First-principles data

Within HSE06 on r2SCAN+rVV10 geometries, an unsupported (110) nanosheet comprising 8 cationic layers of m-Hf0.5Zr0.5O2 (P21/c) (Hf and Zr ordered on alternate planes, bare slab biaxially strained by -1.5%) (remark: not checked against measurements) is found to have a γ_surf (mean of both faces, relative to the equally strained crystal) of 1.50 J/m^2, a relative energy (unstrained monoclinic P21/c bulk taken as zero) of 454.7 meV per cation, an energy of the equally strained parent crystal relative to the unstrained bulk monoclinic (P21/c) phase of 22.2 meV per cation and a magnitude of the vacuum-level step across the film of 0.03 eV.
Within transition-state theory on r2SCAN+rVV10, the reaction AsH2* + H* → AsH* + H2(g) (elimination from an adsorbed fragment; the group's H leaves with the other site's H, and its As atom bonds to that site) at the two atoms of one dimer (Si-AsH2 and Si-H) on otherwise hydrogen-terminated Si(001) 2x1 surface (cell cross-section 2.36 nm² parallel to the surface) (remark: not checked against measurements; a structure isn't fully relaxed) is found to have a log10 of the rate constant in s⁻¹ at 400 °C of -3.8, a log10 of the rate constant in s⁻¹ at 600 °C of 0.5, a log10 of the rate constant in s⁻¹ at 800 °C of 3.2 and a log10 of the rate constant in s⁻¹ at 1000 °C of 5.1.
Within r2SCAN + SOC, AuCd-type MoPt (r²SCAN geometry, b < a < c setting) is found to have a ballistic conductance per unit area across the (001) plane of 0.430 ×10¹⁵ S/m², a ballistic conductance per unit area across the (100) plane of 0.721 ×10¹⁵ S/m², a ballistic conductance per unit area across the (010) plane of 0.812 ×10¹⁵ S/m², a ballistic conductance per unit area across the (110) plane of 0.869 ×10¹⁵ S/m², a ballistic conductance per unit area across the (101) plane of 0.643 ×10¹⁵ S/m² and a ballistic conductance per unit area across the (011) plane of 0.774 ×10¹⁵ S/m².
gaseous 1,2,4,5-C6H2F4⁺ (doublet, cation of: 1,2,4,5-tetrafluorobenzene) was studied in ωB97X-D3(BJ), where its q_Hirshfeld per F atom equals 0.04 e, its Hirshfeld charge on each C atom that bears no H equals 0.16 e, its Hirshfeld group charge of each CH equals 0.10 e, its unpaired spin population on each fluorine from Hirshfeld analysis equals 0.07, its Hirshfeld spin population on each C atom that bears no H equals 0.20 and its Hirshfeld spin population ρs of each CH group equals -0.04.